Relaxed structures from a DFT study of the reaction O-H* + Fe(iPr-amd)2 → O-Fe(iPr-amd)* + HiPr-amd (first ligand exchange; iPr-amd = N,N'-diisopropylacetamidinato) on hydroxylated monoclinic HfO2(-111), with 2.3 terminal OH and 2.3 bridging OH per nm²

They can include metastable forms and reference structures, such as a clean host or a free molecule. Learned potentials proposed many of the starting structures, and made any amorphous part.

A slab (C16FeH46Hf36N4O78, net moment 4 μB), relaxed in r2SCAN+rVV10 with the first 45 atoms held:
181
Lattice="11.8704 0 0 -4.9449 11.0328 0 0 0 30" pbc="T T F"
H 5.751 0.775 6.004
H 0.148 4.439 6
H 6.411 8.122 6.001
O 6.536 0.742 6.556
O 0.933 4.409 6.553
O 7.196 8.091 6.554
H 7.313 2.317 6.789
H 1.708 5.995 6.787
H -3.897 9.674 6.787
O 7.827 3.063 7.194
O 2.221 6.74 7.193
O -3.384 10.418 7.194
O 10.59 0.437 7.717
O 4.985 4.115 7.717
O -0.62 7.793 7.717
O 4.18 0.523 7.891
O -1.425 4.201 7.891
O 4.84 7.878 7.891
O 1.743 1.992 8.309
Hf 9.5 2.307 8.263
O 8.008 5.67 8.308
Hf 3.895 5.984 8.263
O 2.403 9.348 8.307
Hf -1.71 9.662 8.263
Hf 6.26 0.164 8.485
O 8.253 0.694 8.528
Hf 3.756 2.563 8.468
Hf 0.655 3.841 8.484
O 2.648 4.372 8.528
Hf -1.849 6.241 8.467
Hf 6.92 7.519 8.484
O -2.957 8.05 8.527
Hf 4.416 9.918 8.467
Hf 0.508 0.409 8.787
Hf 6.774 4.087 8.787
Hf 1.168 7.764 8.787
O 5.817 2.116 9.188
O 0.213 5.793 9.187
O 6.478 9.47 9.187
O -0.556 2.245 9.378
O 5.71 5.923 9.378
O 0.104 9.6 9.378
O 8.502 3.201 9.728
O 2.897 6.879 9.728
O -2.708 10.556 9.728
O 3.695 2.764 10.43
O -1.899 6.455 10.435
O 4.361 10.12 10.435
O 6.613 0.137 10.785
O 1.009 3.832 10.785
O 7.273 7.516 10.799
O 0.203 0.294 10.939
O 6.468 3.983 10.948
O 0.867 7.654 10.939
Hf 5.492 1.976 11.29
Hf -0.113 5.66 11.295
Hf 6.153 9.33 11.296
Hf -0.267 2.277 11.534
Hf 0.39 9.628 11.545
O 4.225 0.41 11.62
O -1.381 4.092 11.601
Hf 5.991 5.972 11.601
O 4.882 7.768 11.603
O 9.631 1.671 11.676
Hf 8.51 3.492 11.736
O 4.024 5.359 11.697
O -1.592 9.04 11.67
Hf -2.701 10.85 11.749
Hf 2.919 7.172 11.763
Hf 8.362 0.111 11.983
Hf 2.755 3.795 11.976
Hf -2.847 7.482 11.99
O 1.774 1.79 12.343
O 8.046 5.483 12.324
O 2.429 9.142 12.359
O 7.237 1.943 12.484
O 1.637 5.636 12.513
O -3.986 9.313 12.532
O 4.539 2.996 12.828
O -1.045 6.688 12.85
O 5.201 10.321 12.865
O -0.267 2.552 13.554
O 6.003 6.271 13.64
O 0.363 9.857 13.579
O 8.808 3.507 13.879
O -2.409 10.874 13.92
O 3.23 7.211 13.972
O 2.42 3.65 14.067
O -3.157 7.363 14.088
O 3.07 11.017 14.076
Hf 7.746 5.343 14.439
Hf 1.474 1.689 14.495
Hf 2.134 9.025 14.498
O 5.588 1.373 14.703
O 0.008 5.073 14.743
Hf 7.584 1.934 14.767
Hf 4.491 3.201 14.786
Hf 2.007 5.606 14.783
Hf -1.097 6.882 14.817
Hf -3.622 9.3 14.807
Hf 5.143 10.577 14.821
O 0.228 0.12 14.931
O 6.501 3.758 14.917
O 6.274 8.771 14.939
Hf -1.256 3.468 15.004
O 0.911 7.448 15.035
Hf -0.603 10.825 15.026
Hf 5.013 7.156 15.279
O 9.641 1.579 15.383
O 4.056 5.206 15.382
O -1.566 8.926 15.435
O -2.326 5.303 15.499
O 3.261 1.659 15.57
O 3.893 9.058 15.562
O 6.849 6.308 16.02
O 0.41 2.711 16.086
O 1.074 10.093 16.108
H 0.931 3.47 16.47
H 1.569 10.865 16.476
O 7.233 1.492 16.729
O 1.715 4.972 16.717
H 7.091 6.437 16.946
O -3.758 9.182 16.915
H 5.473 4.562 17.116
H 11.191 0.5 17.232
H 2.54 4.836 17.192
H -2.855 9.044 17.228
H 7.997 1.556 17.308
H 8.935 5.71 17.5
H -1.243 7.478 17.481
H -0.497 5.853 17.608
N 4.992 7.212 17.696
H 2.357 7.559 17.704
H 3.834 10.89 17.662
H 2.388 9.298 18.014
C -1.133 6.587 18.115
C 4.313 8.355 18.105
C 10.707 0.655 18.197
H 10.383 1.697 18.233
C 5.473 4.794 18.176
H 3.569 5.775 18.348
C 2.827 8.345 18.3
N 5.093 9.376 18.285
Fe 6.924 8.398 18.351
C 4.597 10.74 18.439
H 6.51 4.963 18.481
C -2.51 6.003 18.459
C 4.629 6.015 18.514
H 9.987 3.946 18.619
H 5.102 3.931 18.734
H 11.473 0.504 18.958
H -0.577 6.919 18.995
N 8.424 6.986 18.985
C 9.476 4.688 19.242
H 2.572 8.159 19.347
H 8.484 4.302 19.485
H 8.509 1.014 19.809
C 3.953 11.026 19.794
C 4.814 6.299 20.006
H 3.128 10.35 20.014
H -1.825 4.768 20.168
H 5.865 6.521 20.212
C -3.322 7.602 20.157
N 7.657 8.57 20.338
H 4.221 7.143 20.359
H 4.528 5.422 20.591
H 4.692 10.938 20.591
H -1.518 6.605 20.809
H 11.805 0.132 20.879
H -3.259 10.997 20.995
C -2.285 7.261 21.2
C -4.204 10.748 21.481
H -1.805 8.166 21.575
H 5.354 9.115 21.557
C 7.51 9.237 21.62
H -2.753 6.762 22.052
C 6.164 8.876 22.248
H -3.582 8.899 22.313
H 0.714 0.199 22.46
H 6.112 7.806 22.461
H 6.002 9.424 23.18

A slab (H12Hf36O78), relaxed in r2SCAN+rVV10 with the first 45 atoms held:
126
Lattice="11.8704 0 0 -4.9449 11.0328 0 0 0 30" pbc="T T F"
H 5.751 0.775 6.004
H 0.148 4.439 6
H 6.411 8.122 6.001
O 6.536 0.742 6.556
O 0.933 4.409 6.553
O 7.196 8.091 6.554
H 7.313 2.317 6.789
H 1.708 5.995 6.787
H -3.897 9.674 6.787
O 7.827 3.063 7.194
O 2.221 6.74 7.193
O -3.384 10.418 7.194
O 10.59 0.437 7.717
O 4.985 4.115 7.717
O -0.62 7.793 7.717
O 4.18 0.523 7.891
O -1.425 4.201 7.891
O 4.84 7.878 7.891
O 1.743 1.992 8.309
Hf 9.5 2.307 8.263
O 8.008 5.67 8.308
Hf 3.895 5.984 8.263
O 2.403 9.348 8.307
Hf -1.71 9.662 8.263
Hf 6.26 0.164 8.485
O 8.253 0.694 8.528
Hf 3.756 2.563 8.468
Hf 0.655 3.841 8.484
O 2.648 4.372 8.528
Hf -1.849 6.241 8.467
Hf 6.92 7.519 8.484
O -2.957 8.05 8.527
Hf 4.416 9.918 8.467
Hf 0.508 0.409 8.787
Hf 6.774 4.087 8.787
Hf 1.168 7.764 8.787
O 5.817 2.116 9.188
O 0.213 5.793 9.187
O 6.478 9.47 9.187
O -0.556 2.245 9.378
O 5.71 5.923 9.378
O 0.104 9.6 9.378
O 8.502 3.201 9.728
O 2.897 6.879 9.728
O -2.708 10.556 9.728
O 3.702 2.775 10.433
O -1.901 6.452 10.434
O 4.36 10.139 10.437
O 6.618 0.144 10.786
O 1.011 3.823 10.789
O 7.277 7.508 10.784
O 0.204 0.301 10.939
O 6.469 3.979 10.943
O 0.87 7.658 10.94
Hf 5.496 1.973 11.293
Hf -0.112 5.653 11.295
Hf 6.147 9.337 11.294
Hf 6.003 5.959 11.545
Hf 0.394 9.637 11.543
O 4.223 0.409 11.592
Hf -0.27 2.279 11.552
O -1.382 4.092 11.606
O 4.88 7.769 11.59
O 9.628 1.682 11.69
O 4.03 5.351 11.704
Hf 2.91 7.169 11.748
O -1.578 9.039 11.69
Hf 8.508 3.494 11.755
Hf -2.699 10.851 11.751
Hf 8.356 0.128 12.006
Hf 2.755 3.788 11.988
Hf -2.848 7.479 11.983
O 1.768 1.789 12.36
O 8.045 5.477 12.351
O 2.438 9.151 12.357
O 7.236 1.949 12.495
O 1.633 5.629 12.503
O -3.975 9.31 12.504
O -1.045 6.685 12.845
O 4.521 2.936 12.857
O 5.198 10.35 12.855
O -0.267 2.563 13.582
O 6.012 6.285 13.56
O 0.416 9.955 13.575
O 8.83 3.53 13.924
O 3.201 7.21 13.918
O -2.384 10.873 13.921
O 2.428 3.665 14.088
O -3.158 7.353 14.082
O 3.073 11.024 14.13
Hf 1.473 1.684 14.513
Hf 7.746 5.375 14.5
Hf 2.162 9.042 14.491
Hf 4.499 3.215 14.81
O 6.47 3.819 14.792
O 0 5.073 14.754
Hf 1.995 5.606 14.805
Hf -1.101 6.887 14.806
O 6.275 8.75 14.77
Hf -3.608 9.284 14.818
Hf 5.165 10.563 14.817
O 5.644 1.398 14.91
Hf 7.625 1.988 14.856
O 0.262 0.093 14.997
Hf 5.019 7.149 15.039
O 0.916 7.458 15.024
Hf -0.597 10.839 15.035
Hf -1.255 3.47 15.057
O 9.713 1.523 15.365
O 4.069 5.248 15.395
O -1.525 8.933 15.436
O 3.257 1.659 15.567
O -2.329 5.357 15.564
O 3.93 9.002 15.579
O 0.429 2.714 16.11
O 6.689 6.376 16.096
O 1.039 9.98 16.135
H 0.945 3.46 16.511
H 7.206 7.116 16.51
O 1.718 5.036 16.74
O -3.888 8.681 16.741
H 0.8 9.269 16.739
O 7.604 2.383 16.796
H 2.513 4.983 17.277
H -3.099 8.638 17.287
H 8.266 1.998 17.373

A slab (C8FeH28Hf36N2O78), relaxed in r2SCAN+rVV10 with the first 45 atoms held:
153
Lattice="11.8704 0 0 -4.9449 11.0328 0 0 0 30" pbc="T T F"
H 5.751 0.775 6.004
H 0.148 4.439 6
H 6.411 8.122 6.001
O 6.536 0.742 6.556
O 0.933 4.409 6.553
O 7.196 8.091 6.554
H 7.313 2.317 6.789
H 1.708 5.995 6.787
H -3.897 9.674 6.787
O 7.827 3.063 7.194
O 2.221 6.74 7.193
O -3.384 10.418 7.194
O 10.59 0.437 7.717
O 4.985 4.115 7.717
O -0.62 7.793 7.717
O 4.18 0.523 7.891
O -1.425 4.201 7.891
O 4.84 7.878 7.891
O 1.743 1.992 8.309
Hf 9.5 2.307 8.263
O 8.008 5.67 8.308
Hf 3.895 5.984 8.263
O 2.403 9.348 8.307
Hf -1.71 9.662 8.263
Hf 6.26 0.164 8.485
O 8.253 0.694 8.528
Hf 3.756 2.563 8.468
Hf 0.655 3.841 8.484
O 2.648 4.372 8.528
Hf -1.849 6.241 8.467
Hf 6.92 7.519 8.484
O -2.957 8.05 8.527
Hf 4.416 9.918 8.467
Hf 0.508 0.409 8.787
Hf 6.774 4.087 8.787
Hf 1.168 7.764 8.787
O 5.817 2.115 9.188
O 0.213 5.793 9.187
O 6.478 9.47 9.187
O -0.555 2.245 9.378
O 5.71 5.923 9.378
O 0.105 9.6 9.378
O 8.502 3.201 9.729
O 2.897 6.879 9.728
O -2.708 10.556 9.728
O 3.699 2.766 10.43
O -1.904 6.448 10.433
O 4.366 10.127 10.438
O 6.617 0.145 10.79
O 1.007 3.826 10.782
O 7.275 7.517 10.792
O 0.202 0.291 10.941
O 6.47 3.983 10.945
O 0.864 7.655 10.937
Hf 5.496 1.978 11.29
Hf -0.113 5.654 11.29
Hf 6.152 9.328 11.292
Hf -0.272 2.276 11.542
Hf 0.387 9.629 11.541
O 4.222 0.412 11.603
O -1.382 4.091 11.61
Hf 6 5.963 11.585
O 4.881 7.767 11.596
O 9.628 1.675 11.694
O 4.023 5.356 11.692
O -1.595 9.037 11.681
Hf -2.7 10.849 11.746
Hf 8.505 3.514 11.764
Hf 2.916 7.17 11.755
Hf 8.363 0.118 11.985
Hf 2.756 3.794 11.973
Hf -2.856 7.463 11.988
O 1.769 1.789 12.343
O 8.036 5.492 12.355
O 2.431 9.144 12.353
O 7.233 1.959 12.498
O 1.633 5.63 12.499
O -3.991 9.306 12.545
O 4.545 2.991 12.834
O -1.052 6.683 12.837
O 5.214 10.3 12.879
O -0.277 2.543 13.566
O 5.978 6.267 13.606
O 0.378 9.895 13.569
O 8.807 3.515 13.922
O 3.195 7.195 13.948
O -2.384 10.886 13.914
O 8.027 0.009 14.064
O 2.416 3.647 14.062
O -3.158 7.371 14.093
Hf 1.472 1.697 14.496
Hf 2.127 9.031 14.491
Hf 7.683 5.418 14.577
O 5.607 1.382 14.741
O 0 5.066 14.708
Hf 7.594 1.941 14.785
Hf 4.495 3.195 14.791
Hf 1.982 5.599 14.773
Hf -1.102 6.877 14.796
Hf -3.563 9.311 14.783
Hf 5.149 10.599 14.825
O 0.254 0.112 14.941
Hf -1.267 3.484 15.017
O 6.498 3.758 15.006
O 0.902 7.445 15.023
Hf -0.584 10.831 15.035
O 6.299 8.795 15.109
Hf 4.951 7.097 15.205
O 9.668 1.573 15.426
O 4.044 5.179 15.385
O -1.524 8.924 15.403
O 3.889 9.082 15.515
O 3.266 1.661 15.577
O -2.309 5.342 15.57
O 0.415 2.718 16.088
O 6.807 6.403 16.057
O 1.083 10.074 16.105
H 0.933 3.477 16.474
H 1.607 10.84 16.465
O 7.33 1.329 16.734
O 1.706 4.987 16.713
O -3.664 9.018 16.861
Fe 6.514 8.036 17.097
H 8.167 1.3 17.207
H 2.552 4.865 17.151
H -2.822 8.715 17.21
H 11.092 0.734 17.311
N 4.704 7.291 17.486
H 4.952 5.258 17.695
C 4.373 8.487 18.146
H 2.287 8.062 18.231
N 5.403 9.265 18.239
H 2.688 9.778 18.206
H 0.454 0.018 18.343
C 11.33 0.467 18.341
C 4.856 6.103 18.381
H 7.026 6.293 18.546
C 2.988 8.805 18.602
H 2.715 5.889 18.8
H -0.51 1.399 18.909
C 5.374 10.545 18.947
H 4.366 10.976 18.867
C 6.147 6.2 19.197
C 3.674 5.861 19.316
H 2.921 8.858 19.691
H 3.783 4.881 19.785
H 6.294 5.287 19.78
H 6.116 7.041 19.894
H 3.647 6.603 20.119
C 5.677 10.288 20.422
H 6.673 9.851 20.522
H 4.955 9.601 20.868
H 10.6 0.191 20.982

A slab (C8FeH28Hf36N2O78, net moment 4 μB), relaxed in r2SCAN+rVV10 with the first 45 atoms held:
153
Lattice="11.8704 0 0 -4.9449 11.0328 0 0 0 30" pbc="T T F"
H 5.751 0.775 6.004
H 0.148 4.439 6
H 6.411 8.122 6.001
O 6.536 0.742 6.556
O 0.933 4.409 6.553
O 7.196 8.091 6.554
H 7.313 2.317 6.789
H 1.708 5.995 6.787
H -3.897 9.674 6.787
O 7.827 3.063 7.194
O 2.221 6.74 7.193
O -3.384 10.418 7.194
O 10.59 0.437 7.717
O 4.985 4.115 7.717
O -0.62 7.793 7.717
O 4.18 0.523 7.891
O -1.425 4.201 7.891
O 4.84 7.878 7.891
O 1.743 1.992 8.309
Hf 9.5 2.307 8.263
O 8.008 5.67 8.308
Hf 3.895 5.984 8.263
O 2.403 9.348 8.307
Hf -1.71 9.662 8.263
Hf 6.26 0.164 8.485
O 8.253 0.694 8.528
Hf 3.756 2.563 8.468
Hf 0.655 3.841 8.484
O 2.648 4.372 8.528
Hf -1.849 6.241 8.467
Hf 6.92 7.519 8.484
O -2.957 8.05 8.527
Hf 4.416 9.918 8.467
Hf 0.508 0.409 8.787
Hf 6.774 4.087 8.787
Hf 1.168 7.764 8.787
O 5.817 2.115 9.188
O 0.213 5.793 9.187
O 6.478 9.47 9.187
O -0.555 2.245 9.378
O 5.71 5.923 9.378
O 0.105 9.6 9.378
O 8.502 3.201 9.729
O 2.897 6.879 9.728
O -2.708 10.556 9.728
O 3.7 2.767 10.429
O -1.906 6.449 10.434
O 4.367 10.126 10.437
O 6.619 0.144 10.789
O 1.007 3.828 10.781
O 7.275 7.516 10.796
O 0.201 0.291 10.94
O 6.471 3.984 10.948
O 0.864 7.654 10.937
Hf 5.498 1.978 11.289
Hf -0.114 5.655 11.29
Hf 6.153 9.328 11.292
Hf -0.272 2.277 11.541
Hf 0.389 9.629 11.54
O 4.224 0.412 11.6
O -1.383 4.092 11.605
Hf 5.998 5.965 11.597
O 4.882 7.767 11.596
O 9.629 1.675 11.697
O 4.024 5.357 11.697
O -1.594 9.038 11.683
Hf -2.697 10.853 11.742
Hf 8.506 3.513 11.763
Hf 2.917 7.171 11.755
Hf 8.363 0.116 11.985
Hf 2.755 3.794 11.971
Hf -2.854 7.464 11.991
O 1.768 1.79 12.338
O 8.035 5.49 12.362
O 2.432 9.143 12.353
O 7.235 1.957 12.498
O 1.632 5.631 12.499
O -3.986 9.311 12.543
O 4.544 2.988 12.831
O -1.055 6.682 12.839
O 5.213 10.297 12.875
O -0.275 2.554 13.563
O 5.983 6.275 13.621
O 0.384 9.894 13.568
O 8.806 3.52 13.922
O -2.378 10.894 13.908
O 3.195 7.199 13.951
O 8.029 0.001 14.065
O 2.411 3.645 14.057
O -3.161 7.372 14.101
Hf 1.475 1.704 14.493
Hf 2.131 9.031 14.492
Hf 7.687 5.408 14.569
O 5.611 1.381 14.736
O -0.003 5.066 14.709
Hf 7.598 1.937 14.783
Hf 4.496 3.194 14.787
Hf 1.982 5.599 14.771
Hf -1.103 6.878 14.799
Hf -3.557 9.326 14.767
Hf 5.158 10.593 14.82
O 0.252 0.12 14.914
Hf -1.265 3.484 15.018
O 6.501 3.754 15.001
O 0.901 7.447 15.021
Hf -0.578 10.835 15.03
O 6.323 8.792 15.107
Hf 4.937 7.103 15.231
O 9.67 1.569 15.412
O 4.044 5.174 15.355
O -1.52 8.927 15.392
O 3.901 9.075 15.52
O 3.268 1.662 15.575
O -2.315 5.342 15.573
O 0.411 2.711 16.09
O 6.789 6.367 16.083
O 1.085 10.077 16.105
H 0.931 3.47 16.475
H 1.609 10.844 16.464
O 7.331 1.326 16.731
O 1.699 4.978 16.703
O -3.615 9.17 16.881
Fe 6.674 7.98 17.136
H 8.161 1.291 17.215
H 2.533 4.886 17.171
H -2.742 9.008 17.248
H 10.941 0.61 17.331
N 4.581 7.154 17.482
H 4.676 5.105 17.657
H 2.634 9.644 18.139
C 4.31 8.341 18.153
H 2.214 7.942 18.266
N 5.339 9.12 18.29
C 11.175 0.368 18.37
C 4.668 5.948 18.353
H -4.623 11.007 18.393
H 6.843 5.895 18.459
C 2.924 8.695 18.595
H 11.15 1.311 18.92
H 2.53 5.849 18.869
H 4.235 10.804 18.889
C 5.255 10.408 18.98
C 5.984 5.921 19.136
C 3.51 5.773 19.339
H 2.856 8.817 19.678
H 3.587 4.79 19.808
H 6.042 5.025 19.76
H 6.06 6.789 19.798
H 3.561 6.517 20.139
C 5.56 10.186 20.461
H 6.574 9.796 20.573
H 4.867 9.471 20.908
H 10.435 0.094 21.01

A slab (C8FeH28Hf36N2O78), relaxed in r2SCAN+rVV10 with the first 45 atoms held:
153
Lattice="11.8704 0 0 -4.9449 11.0328 0 0 0 30" pbc="T T F"
H 5.751 0.775 6.004
H 0.148 4.439 6
H 6.411 8.122 6.001
O 6.536 0.742 6.556
O 0.933 4.409 6.553
O 7.196 8.091 6.554
H 7.313 2.317 6.789
H 1.708 5.995 6.787
H -3.897 9.674 6.787
O 7.827 3.063 7.194
O 2.221 6.74 7.193
O -3.384 10.418 7.194
O 10.59 0.437 7.717
O 4.985 4.115 7.717
O -0.62 7.793 7.717
O 4.18 0.523 7.891
O -1.425 4.201 7.891
O 4.84 7.878 7.891
O 1.743 1.992 8.309
Hf 9.5 2.307 8.263
O 8.008 5.67 8.308
Hf 3.895 5.984 8.263
O 2.403 9.348 8.307
Hf -1.71 9.662 8.263
Hf 6.26 0.164 8.485
O 8.253 0.694 8.528
Hf 3.756 2.563 8.468
Hf 0.655 3.841 8.484
O 2.648 4.372 8.528
Hf -1.849 6.241 8.467
Hf 6.92 7.519 8.484
O -2.957 8.05 8.527
Hf 4.416 9.918 8.467
Hf 0.508 0.409 8.787
Hf 6.774 4.087 8.787
Hf 1.168 7.764 8.787
O 5.817 2.115 9.188
O 0.213 5.793 9.187
O 6.478 9.47 9.187
O -0.555 2.245 9.378
O 5.71 5.923 9.378
O 0.105 9.6 9.378
O 8.502 3.201 9.729
O 2.897 6.879 9.728
O -2.708 10.556 9.728
O 3.699 2.766 10.43
O -1.905 6.447 10.433
O 4.366 10.127 10.438
O 6.617 0.145 10.79
O 1.007 3.826 10.783
O 7.275 7.516 10.792
O 0.202 0.291 10.941
O 6.47 3.983 10.945
O 0.864 7.655 10.937
Hf 5.497 1.978 11.29
Hf -0.113 5.654 11.29
Hf 6.152 9.328 11.293
Hf -0.272 2.276 11.542
Hf 0.387 9.63 11.54
O 4.221 0.412 11.603
O -1.381 4.091 11.61
Hf 6 5.963 11.585
O 4.881 7.767 11.597
O 9.628 1.675 11.694
O 4.023 5.356 11.692
O -1.596 9.037 11.681
Hf -2.7 10.849 11.746
Hf 8.505 3.514 11.765
Hf 2.917 7.17 11.755
Hf 8.363 0.119 11.984
Hf 2.756 3.794 11.973
Hf -2.856 7.462 11.988
O 1.769 1.789 12.343
O 8.037 5.491 12.356
O 2.431 9.144 12.353
O 7.233 1.959 12.498
O 1.633 5.63 12.499
O -3.991 9.306 12.545
O 4.545 2.991 12.834
O -1.051 6.683 12.837
O 5.214 10.302 12.878
O -0.279 2.541 13.567
O 5.978 6.266 13.606
O 0.378 9.895 13.569
O 8.808 3.513 13.923
O 3.194 7.195 13.947
O -2.384 10.886 13.914
O 8.027 0.01 14.064
O 2.416 3.647 14.062
O -3.157 7.371 14.093
Hf 1.474 1.697 14.495
Hf 2.127 9.032 14.489
Hf 7.684 5.418 14.578
O 5.607 1.383 14.74
O -0.001 5.065 14.709
Hf 7.594 1.941 14.786
Hf 4.496 3.195 14.791
Hf 1.982 5.598 14.774
Hf -1.102 6.876 14.796
Hf -3.563 9.311 14.783
Hf 5.148 10.6 14.825
O 0.255 0.112 14.941
Hf -1.266 3.482 15.019
O 6.499 3.758 15.006
O 0.902 7.445 15.024
Hf -0.584 10.831 15.035
O 6.298 8.796 15.106
Hf 4.953 7.098 15.203
O 9.668 1.571 15.433
O 4.044 5.179 15.385
O -1.524 8.925 15.402
O 3.888 9.083 15.513
O 3.266 1.661 15.576
O -2.31 5.341 15.571
O 0.418 2.717 16.087
O 6.806 6.404 16.058
O 1.082 10.074 16.104
H 0.935 3.476 16.473
H 1.608 10.836 16.468
O 7.328 1.332 16.736
O 1.705 4.989 16.714
O -3.666 9.012 16.858
Fe 6.511 8.036 17.097
H 8.169 1.306 17.202
H 2.548 4.87 17.159
H -2.826 8.706 17.209
H 11.343 0.622 17.305
N 4.704 7.295 17.484
H 4.938 5.262 17.702
H 2.268 8.155 18.062
C 4.365 8.499 18.129
N 5.397 9.276 18.226
H 2.724 9.847 18.285
C 11.419 0.43 18.375
C 4.846 6.11 18.385
H 7.016 6.279 18.553
C 2.973 8.82 18.556
H -4.429 10.991 18.556
H 9.331 0.02 18.684
H 2.7 5.944 18.798
H -0.474 1.4 18.874
C 5.356 10.578 18.893
C 6.135 6.204 19.203
C 3.657 5.882 19.315
H 2.85 8.726 19.638
H 3.74 4.891 19.766
H 6.271 5.299 19.801
H 6.11 7.057 19.886
H 3.651 6.608 20.131
C 5.477 10.37 20.402
H 6.43 9.887 20.63
H 4.672 9.745 20.792
H 10.393 0.298 20.919

A slab (C8FeH28Hf36N2O78, net moment 4 μB), relaxed in r2SCAN+rVV10 with the first 45 atoms held:
153
Lattice="11.8704 0 0 -4.9449 11.0328 0 0 0 30" pbc="T T F"
H 5.751 0.775 6.004
H 0.148 4.439 6
H 6.411 8.122 6.001
O 6.536 0.742 6.556
O 0.933 4.409 6.553
O 7.196 8.091 6.554
H 7.313 2.317 6.789
H 1.708 5.995 6.787
H -3.897 9.674 6.787
O 7.827 3.063 7.194
O 2.221 6.74 7.193
O -3.384 10.418 7.194
O 10.59 0.437 7.717
O 4.985 4.115 7.717
O -0.62 7.793 7.717
O 4.18 0.523 7.891
O -1.425 4.201 7.891
O 4.84 7.878 7.891
O 1.743 1.992 8.309
Hf 9.5 2.307 8.263
O 8.008 5.67 8.308
Hf 3.895 5.984 8.263
O 2.403 9.348 8.307
Hf -1.71 9.662 8.263
Hf 6.26 0.164 8.485
O 8.253 0.694 8.528
Hf 3.756 2.563 8.468
Hf 0.655 3.841 8.484
O 2.648 4.372 8.528
Hf -1.849 6.241 8.467
Hf 6.92 7.519 8.484
O -2.957 8.05 8.527
Hf 4.416 9.918 8.467
Hf 0.508 0.409 8.787
Hf 6.774 4.087 8.787
Hf 1.168 7.764 8.787
O 5.817 2.115 9.188
O 0.213 5.793 9.187
O 6.478 9.47 9.187
O -0.555 2.245 9.378
O 5.71 5.923 9.378
O 0.105 9.6 9.378
O 8.502 3.201 9.729
O 2.897 6.879 9.728
O -2.708 10.556 9.728
O 3.7 2.767 10.429
O -1.905 6.449 10.434
O 4.367 10.126 10.437
O 6.618 0.144 10.789
O 1.007 3.829 10.781
O 7.276 7.516 10.796
O 0.201 0.291 10.94
O 6.471 3.984 10.947
O 0.864 7.654 10.937
Hf 5.498 1.978 11.289
Hf -0.114 5.654 11.29
Hf 6.153 9.328 11.292
Hf -0.272 2.277 11.541
Hf 0.389 9.629 11.54
O 4.223 0.412 11.599
O -1.383 4.092 11.605
Hf 5.998 5.965 11.597
O 4.882 7.767 11.596
O 9.629 1.674 11.696
O 4.024 5.357 11.697
O -1.594 9.038 11.683
Hf -2.697 10.853 11.743
Hf 8.506 3.513 11.763
Hf 2.917 7.171 11.755
Hf 8.363 0.116 11.984
Hf 2.755 3.794 11.971
Hf -2.854 7.464 11.991
O 1.768 1.791 12.337
O 8.035 5.49 12.361
O 2.433 9.143 12.352
O 7.235 1.957 12.497
O 1.632 5.631 12.499
O -3.986 9.31 12.543
O 4.544 2.989 12.83
O -1.055 6.682 12.839
O 5.213 10.297 12.875
O -0.276 2.552 13.563
O 5.983 6.277 13.621
O 0.384 9.895 13.567
O 8.807 3.518 13.922
O -2.378 10.894 13.907
O 3.195 7.199 13.952
O 8.029 0.002 14.065
O 2.411 3.645 14.057
O -3.161 7.372 14.101
Hf 1.475 1.704 14.492
Hf 2.131 9.031 14.491
Hf 7.687 5.407 14.569
O 5.611 1.381 14.735
O -0.004 5.066 14.708
Hf 7.598 1.937 14.783
Hf 4.496 3.194 14.787
Hf 1.982 5.599 14.772
Hf -1.103 6.877 14.799
Hf -3.556 9.326 14.767
Hf 5.157 10.593 14.821
O 0.252 0.12 14.914
Hf -1.265 3.482 15.02
O 6.501 3.754 14.999
O 0.901 7.446 15.021
Hf -0.578 10.835 15.03
O 6.323 8.791 15.106
Hf 4.937 7.104 15.232
O 9.67 1.567 15.417
O 4.044 5.174 15.354
O -1.521 8.927 15.392
O 3.901 9.076 15.518
O 3.269 1.661 15.574
O -2.315 5.341 15.573
O 0.414 2.711 16.089
O 6.789 6.366 16.082
O 1.084 10.077 16.103
H 0.933 3.471 16.475
H 1.608 10.843 16.464
O 7.328 1.329 16.731
O 1.697 4.98 16.703
O -3.617 9.168 16.88
Fe 6.673 7.978 17.138
H 8.159 1.297 17.214
H 2.526 4.89 17.179
H 11.103 0.548 17.328
H -2.745 9.012 17.253
N 4.581 7.159 17.483
H 4.636 5.108 17.658
C 4.309 8.351 18.146
H 2.653 9.684 18.15
H 2.204 7.984 18.205
N 5.339 9.128 18.285
C 11.234 0.351 18.394
C 4.645 5.952 18.354
H 6.817 5.852 18.453
H -4.577 10.98 18.528
C 2.92 8.713 18.573
H 4.248 10.849 18.795
H 11.172 1.316 18.9
H 2.507 5.902 18.872
C 5.25 10.428 18.955
C 5.962 5.9 19.133
C 3.485 5.8 19.341
H 2.833 8.796 19.658
H 3.539 4.813 19.805
H 6.002 5.008 19.764
H 6.059 6.772 19.789
H 3.556 6.539 20.144
C 5.457 10.225 20.455
H 6.449 9.803 20.635
H 4.715 9.545 20.875
H 10.335 0.146 20.981
